## Sc7Rh2Te2 (Imm2, #44)
r²SCAN results
Drude plasma energy ħΩ_p: 1.51 eV
square root of the mean-square Fermi velocity: 1.62 ×10⁵ m/s
interconnect figure of merit ρλ: 38.0 ×10⁻¹⁶ Ω m²
lowest plasma frequency ωp: 0.98 eV
maximum plasma frequency: 2.10 eV
figure of merit ρλ along the optimal transport axis: 21.1 ×10⁻¹⁶ Ω m²

## ScTiZn2 (P4/mmm, #123)
r²SCAN results
Drude plasma energy ħΩ_p: 3.34 eV
square root of the mean-square Fermi velocity: 4.34 ×10⁵ m/s
interconnect figure of merit ρλ: 20.0 ×10⁻¹⁶ Ω m²
lowest plasma frequency ωp: 2.76 eV
maximum plasma frequency: 4.28 eV
figure of merit ρλ along the optimal transport axis: 12.9 ×10⁻¹⁶ Ω m²